Calculated properties

film of CaFe2O4-type strontium yttrium oxide (001) on silica(001) (P41212), coincidence cell 2 | r2SCAN+rVV10 | minimum distance across the interface d_min 1.64 angstrom | interface dipole potential step ΔV -4.07 eV
film of tetragonal AlInAs2(112) [zincblende (110)] on tetragonal cadmium tin phosphide (110), coincidence cell 2 | r2SCAN+rVV10 | ideal work of separation 1.64 J/m² | minimum distance across the interface d_min 2.35 angstrom | interface dipole potential step ΔV -0.0645 eV
RhGe on Si(110) | r2SCAN with HSE06 band edges | n-type barrier height 0.627 eV | p-type barrier height 0.492 eV
body-centered cubic vanadium, partner: Mg(0001), face: (1 1 0) | r2SCAN+rVV10 | adhesion energy per unit area on Mg(0001) calculated with r2SCAN+rVV10 2.73 J/m² | W_ad/W_coh with Mg(0001) (r²SCAN+rVV10) 1.928 | γ_int with Mg(0001) (r²SCAN+rVV10) 0.90 J/m²
film of tetragonal tantalum arsenide (103) on tetragonal niobium phosphide (103) | r2SCAN+rVV10 | ideal work of separation 2.33 J/m² | minimum distance across the interface d_min 2.57 angstrom | ΔΦ (TaAs relative to NbP) -0.175 eV
film of trigonal silicon ditelluride (0001) on monoclinic indium germanate (110), coincidence cell 3 | r2SCAN+rVV10 | minimum distance across the interface d_min 2.98 angstrom | interface dipole potential step ΔV -0.613 eV
Y2Zn5Si (100) surface (space group Cmcm, orthorhombic) | r2SCAN | surface formation energy 1.48 J/m²
film of tetragonal tungsten disilicide (101) on hexagonal molybdenum ditelluride (0001) | r2SCAN+rVV10 | minimum distance across the interface d_min 2.72 angstrom | interface dipole potential step ΔV 0.761 eV
cubic indium phosphide (110) covered by orthorhombic copper germanium telluride (010) | r2SCAN+rVV10 with HSE06 band edges (remark: this method failed a lab check: a barrier's change between two metals on one substrate) | n-type barrier height 0.659 eV | p-type barrier height 0.723 eV
wurtzite-derived cadmium germanium nitride | r2SCAN | total magnetic moment per atom 0.00 μ_B/atom
film of tetragonal Ta2Se(001) on tetragonal lanthanum oxybromide (001) | r2SCAN+rVV10 | minimum distance across the interface d_min 3.42 angstrom | interface dipole potential step ΔV -0.0627 eV
Im-3m Ta(110) on Pbcn MgTe2O5(010) | r2SCAN+rVV10 with HSE06 band edges (remark: this method failed a lab check: a barrier's change between two metals on one substrate) | n-type barrier height 2.12 eV | p-type barrier height 1.16 eV
film of fcc rhodium(111) on orthorhombic indium monosulfide (010), coincidence cell 2 | r2SCAN+rVV10 (remark: this method failed a lab check: work of separation) | ideal work of separation 2.53 J/m²
KTaO3/KTa0.75Sb0.25O3 on YInO3(001) | a dielectric-dependent hybrid with spin–orbit coupling (remark: this method failed a lab check: barrier for electrons) | conduction band offset E_c(KTa0.75Sb0.25O3) − E_c(KTaO3) 0.196 eV
antifluorite potassium telluride (111)/cuprite cuprous oxide (111) stack | r2SCAN+rVV10 with HSE06 band edges | valence band offset E_v(K2Te) − E_v(Cu2O) -0.687 eV | conduction band offset E_c(K2Te) − E_c(Cu2O) 0.142 eV
film of cubic YPt3(111) on rhombohedral bismuth telluride (0001) | r2SCAN+rVV10 (remark: this method failed a lab check: work of separation) | ideal work of separation 1.42 J/m²
orthorhombic tetraindium tritelluride (010) covered by pyrite-type palladium diantimonide (110) | r2SCAN+rVV10 with HSE06 band edges (remark: this method failed a lab check: a barrier's change between two metals on one substrate) | n-type barrier height 0.589 eV | p-type barrier height -0.122 eV
film of cubic SrN2O6(111) on hexagonal molybdenum disulfide (0001) | r2SCAN+rVV10 | ideal work of separation 0.199 J/m² | minimum distance across the interface d_min 3.07 angstrom | interface dipole potential step ΔV 0.000137 eV
film of cubic Cu3VS4(110) on cubic silicon(110), coincidence cell 2 | r2SCAN+rVV10 | ideal work of separation 1.21 J/m² | minimum distance across the interface d_min 2.20 angstrom | interface dipole potential step ΔV -1.06 eV
film of bcc sodium(110) on cubic rubidium iodide (100), coincidence cell 3 | r2SCAN+rVV10 | minimum distance across the interface d_min 3.43 angstrom | interface dipole potential step ΔV 0.899 eV
interface of potassium niobate with Sr0.5Ca0.5HfO3, (001) orientation, at the in-plane lattice constant of CaZrO3 | a dielectric-dependent hybrid with spin–orbit coupling (remark: this method failed a lab check: barrier for electrons) | conduction band offset E_c(Sr0.5Ca0.5HfO3) − E_c(KNbO3) 3.10 eV
film of orthorhombic Cu2SnTe3(010) on tetragonal praseodymium oxytelluride (103) | r2SCAN+rVV10 | minimum distance across the interface d_min 1.97 angstrom | interface dipole potential step ΔV 0.933 eV
hexagonal aluminum nitride (10-10)/hexagonal zinc oxide (10-10) stack | r2SCAN+rVV10 with HSE06 band edges | valence band offset E_v(AlN) − E_v(ZnO) 0.128 eV | conduction band offset E_c(AlN) − E_c(ZnO) 3.25 eV; vs experiment: the interface of AlN with ZnO: valence band offset = 0.4 eV (in size, film, ZnO grown by plasma-enhanced MBE, XPS), conduction band offset = 3.29 eV (in size, XPS)
CaAgTl (space group P-6m2, hexagonal) | r2SCAN | K_0 46 GPa
P63/mmc C(0001) on R-3m RbLaS2(10-14), fit 2 | r2SCAN+rVV10 | minimum distance across the interface d_min 3.38 angstrom | interface dipole potential step ΔV -0.296 eV
cubic ceria(111) covered by hexagonal LaCu2(0001) | r2SCAN+rVV10 with HSE06 band edges (remark: this method failed a lab check: a barrier's change between two metals on one substrate) | n-type barrier height 0.707 eV | p-type barrier height 2.77 eV
film of cubic rubidium chloride (100) on tetragonal copper gallium diselenide (110), coincidence cell 2 | r2SCAN+rVV10 | ideal work of separation 0.219 J/m² | minimum distance across the interface d_min 2.32 angstrom | interface dipole potential step ΔV -1.10 eV
orthorhombic tin monosulfide (100) covered by orthorhombic Ta5B6(111) | r2SCAN+rVV10 with HSE06 band edges (remark: this method failed a lab check: a barrier's change between two metals on one substrate) | n-type barrier height 0.378 eV | p-type barrier height 0.851 eV
rhodium(001) deposited on indium tantalate (010) | r2SCAN+rVV10 (remark: this method failed a lab check: a work of adhesion's change between two substrates) | ideal work of separation 1.84 J/m² | work of adhesion (limited to the metal's work of cohesion) 1.84 J/m² | contact angle θ 114 deg
film of fcc silver(110) on L21 Co2FeAl(110) | r2SCAN+rVV10 | ideal work of separation 2.68 J/m² | minimum distance across the interface d_min 2.61 angstrom | ΔΦ (Ag relative to Co2FeAl) -0.606 eV
PtTe/single-layer MoSi2N4 contact | r2SCAN+rVV10 | energy per unit area to separate the interface into unrelaxed slabs 0.301 J/m² | interlayer distance 3.51 angstrom | contact work function 4.76 eV | VL shift on addition of the two-dimensional layer -0.175 eV
film of fcc copper(110) on cubic PdCu3(110), coincidence cell 3 | r2SCAN+rVV10 | ideal work of separation 4.30 J/m² | minimum distance across the interface d_min 2.49 angstrom | ΔΦ (Cu relative to PdCu3) -0.0183 eV